First-principles data

## rhombohedral CeIr3 (10-11) surface [R-3m, no. 166]
r2SCAN meta-GGA results
work function: 3.15 eV